DFT results

| compound | symmetry | functional | conduction-band effective mass [m₀] |
|---|---|---|---|
| Mg2AgInSe4 | I-42m | EV93 | 0.20 |
| ScSbO4 | P21/c | MGGAC | 0.48 |